{"formula": "PtPd2NiSi4", "sg": "Pm, No. 6", "case": "Pd_Pt^{0} (site 1 of 2), 32-atom cell", "xc": "DFT-PBEsol", "average outward relaxation of the first-neighbor shell around the defect [Å]": -0.006, "maximum host-atom displacement [Å]": 0.022}
{"formula": "CdZnSe2", "sg": "R3m", "case": "neutral Zn vacancy, 28-atom cell", "xc": "DFT-r2SCAN", "average outward relaxation of the first-neighbor shell around the defect [Å]": -0.030, "maximum host-atom displacement [Å]": 0.215}
{"formula": "AuAg3(0001) surface", "sg": "P6_3/mmc, No. 194", "case": "7.0 Å film", "xc": "RPBE", "remark": "doubtful", "electronic density of states near the Fermi level (within about 0.2 eV) [states/eV per atom]": 0.504}
{"formula": "MgZnO2", "sg": "P3m1", "case": "neutral H interstitial, under -1.5% of biaxial strain in the (0001) plane, 36-atom cell", "xc": "DFT-PBEsol", "maximum host-atom displacement [Å]": 0.358}
{"formula": "CdI2-type hafnium disulfide", "case": "atomically thin sheet, 4 layers", "xc": "revPBE", "ionization potential [eV]": 6.27}
{"formula": "RuCoZnGe(110) surface", "sg": "F-43m, No. 216", "case": "8.2 Å film", "xc": "DFT-PBEsol", "vacuum work function [eV]": 4.85}
{"formula": "Cu2InAlO4", "sg": "P-3m1, No. 164", "case": "V_In^{0}, 32-atom cell", "xc": "DFT-PBEsol", "average outward relaxation of the first-neighbor shell around the defect [Å]": 0.087, "maximum host-atom displacement [Å]": 0.203}
{"formula": "CdSe (cadmium selenide)", "case": "(10-10) slab, about 8 Å thick, with Te for the outermost Se", "xc": "rVV10", "ionization potential [eV]": 5.16}
{"formula": "SrNi2Ge2", "sg": "I4/mmm", "xc": "DFT-PBEsol", "atomic volume [Å3/atom]": 17.4}
{"formula": "SiGe", "sg": "Imm2", "case": "(100) surface, 3.9 Å film, hydrogen-capped", "xc": "DFT-PBEsol", "surface energy referenced to the bulk and molecular H2 [J/m²]": 0.251}
{"formula": "L10 AgPd", "xc": "DFT-PBEsol", "atomic volume [Å3/atom]": 15.5}
{"formula": "Mg4S2SeTe", "sg": "P3m1, No. 156", "case": "V_Te^{0}, 32-atom cell, from the pure elements", "xc": "DFT-PBE", "ΔEf [eV]": 2.76}
{"formula": "HfZrO4", "sg": "P-4m2", "case": "neutral Hf vacancy, 24-atom cell", "xc": "DFT-PBEsol", "average outward relaxation of the first-neighbor shell around the defect [Å]": 0.068, "maximum host-atom displacement [Å]": 0.221}
{"formula": "Pt5PdSi3(100) surface", "sg": "C2, No. 5", "case": "18.4 Å film", "xc": "DFT-PBE", "remark": "doubtful", "electronic density of states near the Fermi level (within about 0.2 eV) [states/eV per atom]": 0.371}
{"formula": "SnGeSi", "sg": "P3m1, No. 156", "case": "V_Ge^{0} (next to 3 Si and 1 Sn), 24-atom cell", "xc": "DFT-PBEsol", "average outward relaxation of the first-neighbor shell around the defect [Å]": -0.544, "maximum host-atom displacement [Å]": 2.259}
{"formula": "C", "sg": "Fd-3m", "case": "(111) surface, 8.2 Å film, hydrogen-capped", "xc": "DFT-PBEsol", "ionization potential [eV]": 3.70}